Simulation summary

CaLaAgSe₃ (P2₁/m, no. 11), neutral Ca vacancy (V_Ca), 24-atom cell
functional: r2SCAN
average nearest-neighbor outward relaxation at the defect site: 0.005 angstrom
maximum atomic displacement in the host lattice: 0.394 angstrom